First-principles data

## orthorhombic InGa4AsSb4 [Imm2, no. 44], (100) facet, 4.3 Å film
BEEF-vdW results
ionization potential: 5.08 eV

## RuTlTeO6 [P312], (11-20) surface, 10.5 Å film
HISS results
ionization potential: 7.13 eV

## orthorhombic Rb2VCl3F [Immm, no. 71], (100) facet, 4.2 Å film
r²SCAN results
remark: not the ground state
ionization potential: 3.32 eV

## rhombohedral GaAlBi2 [R3m, no. 160], (11-20) facet, 4.5 Å film
LDA results
ionization potential: 4.58 eV

## tetragonal K2CdGeSe4 [I-42m, no. 121], (100) facet, 4.0 Å film
r²SCAN results
ionization potential: 5.73 eV

## Pt3Se4Te2, free-standing 2D crystal
MS2 results
remark: doubtful
ionization potential: 5.11 eV

## orthorhombic In2SnO5 [Cmcm, no. 63], (001) facet, 5.2 Å film
GGA-PBEsol results
ionization potential: 5.68 eV

## monoclinic SnGe5 [P2_1/m, no. 11], (010) facet, 8.2 Å film, hydrogen-capped
GGA-PBEsol results
ionization potential: 4.41 eV

## tetragonal SrCaGe [P4/nmm, no. 129], (100) facet, 17.1 Å film
HSE results
ionization potential: 2.97 eV

## monoclinic LaScNiS3 [P2_1/m, no. 11], (010) facet, 5.6 Å film
r²SCAN results
ionization potential: 3.76 eV

## monoclinic Ca2MoO5 [C2, no. 5], (100) facet, 8.6 Å film
MGGAC results
ionization potential: 5.56 eV

## monoclinic In2Ga3P4As [Cm, no. 8], (010) facet, 8.0 Å film
LDA results
ionization potential: 5.39 eV

## trigonal Pb2SnSeTe2 [P3m1, no. 156], (11-20) facet, 11.1 Å film
SCAN results
ionization potential: 4.75 eV

## monoclinic In3Al2NP4 [Cm, no. 8], (010) facet, 3.9 Å film
r²SCAN results
ionization potential: 5.95 eV

## hexagonal YTlSSe [P6_3mc, no. 186], (11-20) facet, 8.0 Å film
GGA-PBEsol results
ionization potential: 4.57 eV

## monoclinic SnZnGe2O6 [C2/c, no. 15], (010) facet, 10.2 Å film
vdW-DF-C09 results
ionization potential: 6.05 eV

## cubic KNa2P [Fm-3m, no. 225], (110) facet, 12.7 Å film
HSE results
ionization potential: 3.25 eV

## orthorhombic GaO [Immm, no. 71], (010) facet, 9.9 Å film
GGA-PBEsol results
ionization potential: 5.40 eV

## tetragonal GaAl4As5 [I-4m2, no. 119], (100) facet, 6.0 Å film
vdW-DF3-opt2 results
ionization potential: 5.47 eV

## orthorhombic SrCaZnAs2 [Cmc2_1, no. 36], (010) facet, 8.2 Å film
HSE results
ionization potential: 2.82 eV

## YScSb2, slab model of the (001) surface, about 8 Å thick ({110} on the underlying cubic axes), with As for the outermost Sb
HSE results
ionization potential: 3.88 eV

## rhombohedral Ag6TeO6 [R-3, no. 148], (11-20) facet, 5.1 Å film
HSE results
ionization potential: 5.51 eV

## orthorhombic Cd3S2Te [Fdd2, no. 43], (010) facet, 12.8 Å film
HSE results
ionization potential: 6.21 eV

## avogadrite (KBF4), (100) facet, 4.3 Å film
vdW-DF3-opt2 results
ionization potential: 9.00 eV

## LiTlSe2 [I-42d], (110) surface, 4.2 Å film
WC results
ionization potential: 5.81 eV

## monoclinic Ga3Al2P4Sb [Cm, no. 8], (010) facet, 5.9 Å film
r²SCAN results
ionization potential: 5.56 eV

## monoclinic HgZn2S3 [P2_1, no. 4], (110) facet, 7.6 Å film
LDA results
ionization potential: 6.08 eV

## orthorhombic Al3PAs2 [Imm2, no. 44], (010) facet, 6.0 Å film
WC results
ionization potential: 5.43 eV

## monoclinic In8Te2Se3S3 [Cm, no. 8], free-standing 2D crystal, 1 layer
r2SCAN+D3(BJ) results
remark: doubtful
ionization potential: 5.71 eV

## VO2 [P-1], (010) surface, 5.0 Å film
HSE results
ionization potential: 6.43 eV

## orthorhombic Pd2S3 [Pmmn, no. 59], free-standing 2D crystal, 2 layers
r2SCAN+D3(BJ) results
ionization potential: 5.10 eV

## RbAgS3, slab model of the (001) surface, about 10 Å thick (on the ordered crystal's own axes), with Se for the outermost S
HSE results
ionization potential: 5.20 eV